Within DFT (r2SCAN), the (10-11) surface plane of Be7Al2C2N4 (R-3c, rhombohedral) (remark: may be polar) is found to have a surface formation energy of 2.27 J m-2.
The (11-20) surface plane of BaTm2O4 (P-6, hexagonal) was studied in DFT (r2SCAN), where its surface formation energy equals 0.90 J m-2.